Calculated properties

LAK on r²SCAN geometries predicts that an In atom (bonded to 6 O; 3.29 Å from the defect) at interstitial H (charge -1; as H on metal; nearest metals In at 1.9 Å, In at 2.0 Å, In at 2.8 Å, Zn at 3.0 Å and In at 3.2 Å) in amorphous In-Zn-O with In:Zn = 5:1 (remark: such values missed their lab check, which had only other elements; a learned potential made the glass; usually not the lowest form at this charge; includes a lasting rearrangement of the glass) has a ¹¹⁵In quadrupolar coupling constant C_Q of -131 MHz.
r2SCAN predicts that an In atom (bonded to 5 O and 1 H; to 6 O without the defect; 1.92 Å from the defect) at an O vacancy with one H 3.8 Å away (charge -1; as H on metal; the missing O was bonded to 3 In; the metals nearest to the vacant site are In at 1.8 Å, In at 1.9 Å, In at 2.2 Å, In at 3.5 Å and In at 3.5 Å) in In2O3 with an amorphous structure (remark: such values missed their lab check, which had only other elements; a learned potential made the glass; it may ionize in a larger cell; metals trap two of the electrons, and in HSE06 such forms are almost never as stable as charge +1) has a ¹¹⁵In quadrupolar coupling constant C_Q of -146 MHz and an EFG asymmetry parameter η of 0.86.
r2SCAN gives an In atom (bonded to 4 O; 3.01 Å from the defect) at an O vacancy with one H 4.4 Å away (charge -1; as H on metal; the missing O was bonded to 3 In; the metals nearest to the vacant site are In at 1.5 Å, In at 2.2 Å, Ga at 2.5 Å, In at 2.7 Å and In at 3.5 Å) in amorphous In-Ga-Zn oxide (In:Ga:Zn = 3:1:2) (remark: such values missed their lab check, which had only other elements; a learned potential made the glass; it may ionize in a larger cell; metals trap two of the electrons, and in HSE06 such forms are almost never as stable as charge +1; includes a lasting rearrangement of the glass) a ¹¹⁵In quadrupolar coupling constant C_Q of 242 MHz and an EFG asymmetry parameter η of 0.16.
r2SCAN gives an In atom (bonded to 6 O; 3.84 Å from the defect) at an O vacancy holding one H (charge +1; as H on metal; the missing O was bonded to 3 In and 1 Ga; nearest metals Ga at 1.9 Å, In at 2.3 Å, In at 2.6 Å, In at 2.7 Å and Ga at 3.6 Å) in amorphous In-Ga-O with In:Ga = 1:1 (remark: such values missed their lab check, which had only other elements; a learned potential made the glass) a ¹¹⁵In quadrupolar coupling constant C_Q of 220 MHz and an EFG asymmetry parameter η of 0.46.